Simulation summary

At the PBEsol level, the band of the O-H stretch of OH bonded to Si (one mode per cell) at the reacting site before the step O-H* + SiMe3(NMe2) → O-SiMe3* + HNMe2 on Si(100)-(2×1), with one OH and one H on each dimer, and every OH on the same side of the row (1.2 nm² cell) shows a mean length of the stretching bonds of 0.974 Å.